VAu (space group P21/m, #11) was studied in PBEsol, where its formation energy equals -0.02 eV/atom.
Within PBEsol, LaYMn2Os2P4 (space group C222, #21) is found to have a formation energy of -0.91 eV/atom.
Within MACE-MPA-0+D3(BJ) (machine-learned potential), LiInO2 (space group R-3m) is found to have a formation energy of -1.94 eV/atom.
Within LDA, Rb4PbP2 (space group R-3m, #166) is found to have a formation energy of -0.16 eV/atom.
Ta2PtPd (space group Amm2, #38) was studied in r2SCAN, where its formation energy equals -0.39 eV/atom.
Within r2SCAN+SOC, Zr4Ag (space group I4/mmm, #139) is found to have a formation energy of -0.04 eV/atom.
HfZr5In3N3 (space group Cm, #8) was studied in PET-OMat-S (machine-learned potential), where its formation energy equals -1.10 eV/atom.
La2BiAs (space group R-3m, #166) was studied in r2SCAN, where its formation energy equals -1.57 eV/atom.